Simulation summary

FeHf$_{2}$In (P4/mmm) was studied in PET-OMat-S (machine-learned potential), where its volume equals 19 Å³/atom.

Within PET-MAD-S 1.6 (machine-learned potential), Au$_{3}$CuNi$_{2}$Sn$_{6}$ (P$\bar{3}$1c) (at 4 GPa) is found to have a volume of 19 Å³/atom.